Calculated properties

Task: estimate the B3LYP-D4/C-PCM result for the fifth transition state in the aqueous cleavage of the Si-N bond of SiF3-NHSiH3 (a cluster model of silicon nitride) by HF2⁻ (6 further explicit waters, etchant at 1 mol/L, associative path; at this point: Si-N breaks and H transfer).
Answer: silicon–nitrogen separation along the bond to the leaving group 2.955 Å and magnitude of the unstable-mode frequency 83 cm⁻¹

Q: What does B3LYP-D4/C-PCM give for TS2 of water-mediated Si-N bond cleavage in the Si(NHSiH<sub>3</sub>)(NH<sub>2</sub>)<sub>2</sub>-NH<sub>2</sub> cluster (silicon nitride model) in aqueous solution (3 further explicit waters, in pure water, associative path; at this point: Si-N breaks)?
A: The silicon–nitrogen separation along the bond to the leaving group is 2.715 Å and the magnitude of the unstable-mode frequency is 96 cm⁻¹.

Q: What does B3LYP-D4/C-PCM give for the second transition state in the aqueous cleavage of the Si-N bond of Si(NHSiH3)(NH2)2-NH2 (a cluster model of silicon nitride) by HF2⁻ with NH4⁺ (3 further explicit waters, etchant at 1 mol/L, its parts already together, associative path; at this point: Si-N breaks)?
A: The silicon–nitrogen separation along the bond to the leaving group is 2.699 Å and the magnitude of the unstable-mode frequency is 81 cm⁻¹.

Task: estimate the B3LYP-D4/C-PCM result for the second reaction intermediate for cleavage of the Si–N bond in Si(NHSiH<sub>3</sub>)<sub>2</sub>(NH<sub>2</sub>)-NHSiH<sub>3</sub> (silicon nitride cluster model) by H<sub>2</sub>PO<sub>4</sub>⁻ in aqueous solution (3 further explicit waters, etchant at 1 mol/L, associative path; at this point: adduct).
Answer: silicon–nitrogen separation along the bond to the leaving group 2.016 Å, d(Si–O) of the new bond 1.654 Å and angle of the new bond relative to the bond to the leaving group 86 °

Task: estimate the B3LYP-D4/C-PCM result for the fifth transition state in the aqueous cleavage of the Si-N bond of Si(NH2)2(OH)-NH2 (a cluster model of silicon nitride) by H3PO4 with H3O⁺ (3 further explicit waters, etchant at 1 mol/L, its parts already together, associative path; at this point: Si-N breaks).
Answer: silicon–nitrogen separation along the bond to the leaving group 2.859 Å and magnitude of the unstable-mode frequency 152 cm⁻¹

Q: What does B3LYP-D4/C-PCM give for the second transition state in the aqueous cleavage of the Si-N bond of Si(OSiH3)2(NH2)-NHSiH3 (a cluster model of silicon oxynitride) by HF with H3PO4 (3 further explicit waters, etchant at 1 mol/L, its parts already together, associative path; at this point: 2 H transfers)?
A: The silicon–nitrogen separation along the bond to the leaving group is 1.793 Å and the magnitude of the unstable-mode frequency is 875 cm⁻¹.

Q: What does B3LYP-D4/C-PCM give for the second intermediate in the aqueous cleavage of the Si-N bond of SiF2-NH in the ring SiF2NH(SiH2NH)3 (a cluster model of silicon nitride) by water (helped by H3PO4) (3 further explicit waters, etchant at 1 mol/L, associative path; at this point: adduct)?
A: The silicon–nitrogen separation along the bond to the leaving group is 1.842 Å, the d(Si–O) of the new bond is 1.753 Å and the angle of the new bond relative to the bond to the leaving group is 92 °.

Task: estimate the B3LYP-D4/C-PCM result for the first transition state in the aqueous cleavage of the Si-N bond of Si(NHSiH3)2(NH2)-NH2 (a cluster model of silicon nitride) by water (helped by NH3) (3 further explicit waters, etchant at 1 mol/L, associative path; at this point: Si-O forms and H transfer).
Answer: silicon–nitrogen separation along the bond to the leaving group 1.822 Å, magnitude of the unstable-mode frequency 663 cm⁻¹, length of the partially formed Si-O bond 2.013 Å and angle θ between the incipient bond and the bond to the leaving group (LG) 175 °

Task: estimate the B3LYP-D4/C-PCM result for the first transition state in the aqueous cleavage of the Si-N bond of Si(NHSiH3)(NH2)2-NHSiH3 (a cluster model of silicon nitride) by two HF (3 further explicit waters, etchant at 1 mol/L, its parts already together, associative path; at this point: Si-F forms and H transfer).
Answer: silicon–nitrogen separation along the bond to the leaving group 1.705 Å, magnitude of the unstable-mode frequency 66 cm⁻¹, length of the partially formed Si-F bond 2.567 Å and angle θ between the incipient bond and the bond to the leaving group (LG) 79 °

Task: estimate the B3LYP-D4/C-PCM result for the second intermediate that forms as water, with the help of NH<sub>3</sub>, splits the Si–N bond of the silicon nitride model cluster Si(NHSiH<sub>3</sub>)(OH)<sub>2</sub>-NHSiH<sub>3</sub> in aqueous solution (3 further explicit waters, etchant at 1 mol/L, associative path; at this point: adduct).
Answer: silicon–nitrogen separation along the bond to the leaving group 2.173 Å

Q: What does B3LYP-D4/C-PCM give for the INT3 species formed when water cleaves the Si-N bond of the SiCN cluster model SiF<sub>3</sub>-NHCH<sub>3</sub> in aqueous solution (3 further explicit waters, in pure water, associative path; at this point: adduct)?
A: The silicon–nitrogen separation along the bond to the leaving group is 1.954 Å, the d(Si–O) of the new bond is 1.638 Å and the angle of the new bond relative to the bond to the leaving group is 88 °.

Q: What does B3LYP-D4/C-PCM give for the third transition state in the aqueous cleavage of the Si-N bond of Si(NH2)F2-NHSiH3 (a cluster model of silicon nitride) by two HF (3 further explicit waters, etchant at 1 mol/L, its parts already together, associative path; at this point: 2 H transfers)?
A: The silicon–nitrogen separation along the bond to the leaving group is 1.826 Å and the magnitude of the unstable-mode frequency is 510 cm⁻¹.

Q: What does B3LYP-D4/C-PCM give for the third transition state in the aqueous cleavage of the Si-N bond of Si(OSiH3)3-NHSiH3 (a cluster model of silicon oxynitride) by water (helped by NH3) (3 further explicit waters, etchant at 1 mol/L, associative path; at this point: H transfer)?
A: The silicon–nitrogen separation along the bond to the leaving group is 1.831 Å and the magnitude of the unstable-mode frequency is 736 cm⁻¹.

Q: What does B3LYP-D4/C-PCM give for the fourth TS on the aqueous pathway for F⁻-induced Si–N bond cleavage in the Si(OH)<sub>3</sub>–N(CH<sub>3</sub>)SiH<sub>3</sub> cluster representing SiCN (3 further explicit waters, etchant at 1 mol/L, associative path; at this point: Si-N breaks)?
A: The silicon–nitrogen separation along the bond to the leaving group is 2.353 Å and the magnitude of the unstable-mode frequency is 175 cm⁻¹.

Task: estimate the B3LYP-D4/C-PCM result for the third transition structure along the Si–N scission pathway for the aqueous reaction of OH⁻ with silicon nitride modeled as a Si(OH)<sub>3</sub>-NHSi(NH<sub>2</sub>)<sub>3</sub> cluster (3 further explicit waters, etchant at 1 mol/L, associative path; at this point: Si-N breaks and H transfer).
Answer: silicon–nitrogen separation along the bond to the leaving group 2.399 Å and magnitude of the unstable-mode frequency 152 cm⁻¹

Q: What does B3LYP-D4/C-PCM give for INT2 of the aqueous Si–N bond cleavage in the Si(CH<sub>3</sub>)<sub>2</sub>(NH<sub>2</sub>)–NHSiH<sub>3</sub> cluster (SiCN model) by HF<sub>2</sub>⁻ with NH<sub>4</sub>⁺ (3 further explicit waters, etchant at 1 mol/L, its parts already together, associative path; at this point: adduct)?
A: The silicon–nitrogen separation along the bond to the leaving group is 1.869 Å, the d(Si–F) of the new bond is 1.736 Å and the angle of the new bond relative to the bond to the leaving group is 88 °.